Calculated properties

OH-terminated amorphous SiO$_{2}$ (4.1 OH nm⁻²), NH3 adsorbed on a full inhibitor layer of (dimethylamino)trimethylsilane (bound by SiMe3(NMe2) + H* → SiC3H9* + C2H7N; 2.8 per nm²), in-plane cell area 1.45 nm²; HSE06-D3(BJ)//r²SCAN+rVV10 (remark: r2SCAN+rVV10 missed its lab check on layers' densities and losses; one patch of a glass that a learned potential made; the slab has a lower form); energy change on adsorption of the intact molecule (negative if bound): -0.33 eV
BN* dissociation to B* and N* on the Mo(321) surface; harmonic transition-state theory on optB88-vdW//rev-vdW-DF2 (remark: the same calculation in rev-vdW-DF2 missed its lab check on barriers); lg(k$_{fwd}$/s⁻¹) at 200 °C: -3.1; lg(k$_{fwd}$/s⁻¹) at 300 °C: -0.3; lg(k$_{fwd}$/s⁻¹) at 400 °C: 1.7; log10 of the backward rate constant in site⁻¹ s⁻¹ at 300 °C and unit coverages: 5.2
InGaZnO$_{4}$ in a low-density amorphous state at 5.24 g/cm³, O atom (bonded to 2 Ga and 1 Zn at 1.84 to 1.89 Å), no defects, quench #4; r2SCAN (remark: such values missed their lab check; a learned potential made the glass); ¹⁷O C_Q: 5.05 MHz; asymmetry parameter of the nuclear quadrupole interaction: 0.50
P21/c ZrO$_{2}$ co-doped with 6.25% Y and 3.12% Ti on the cation sublattice, charge-compensated by vacancies on 1.56% of O sites, no applied stress, one SQS realization with cell contents Zr$_{29}$Y$_{2}$TiO$_{63}$; LDA; average clamped static dielectric constant: 19.4; smallest principal static relative permittivity, strain-clamped: 16.5; intermediate principal component of the static permittivity tensor (clamped): 19.9; greatest principal value of the static relative permittivity tensor at zero strain change: 21.7
clean ruthenium (0001) surface, pinacolborane adsorbed, in-plane cell area 1.01 nm²; rev-vdW-DF2//r²SCAN+rVV10 (remark: this method missed its lab check on desorption); energy change on adsorption of the intact molecule (negative if bound): -0.46 eV
amorphous Si$_{3}$N$_{4}$ bearing 4.3 fluorine atoms and 4.3 NH groups per square nanometer, reaction BuSH → SBu* + H* (by S-H scission, opening one of the surface's Si-N bonds; BuSH = butanethiol), in-plane cell area 1.16 nm²; ωB97M-V//r²SCAN+rVV10 (remark: not checked against measurements; its edge-sharing tetrahedra may be unusually reactive; one patch of a glass that a learned potential made; the slab has a lower form); final-state energy with products adsorbed, relative to reactants at infinite separation: -0.62 eV
the gas-phase reaction Lu(OiPr)3 → Lu(OiPr)2 + OiPr; a collision-limit estimate on CCSD(T)//PBE0-D3(BJ) (remark: not checked against measurements); log10 of an upper bound on the high-pressure rate constant in s⁻¹ at 200 °C: -31.9; log10 of an upper bound on the high-pressure rate constant in s⁻¹ at 300 °C: -23.1; log10 of an upper bound on the high-pressure rate constant in s⁻¹ at 400 °C: -16.9
an isolated pair of neutral O and Nb atoms, lowest electronic state found, the interaction energy over the bare nuclei's repulsion; scalar-relativistic r²SCAN (remark: not checked against measurements); φ(r = 1 Å): 0.00727; φ(r = 1.1 Å): 0.00386; φ(r = 1.2 Å): 0.00150; φ(r = 1.3 Å): -0.000156; φ(r = 1.4 Å): -0.00131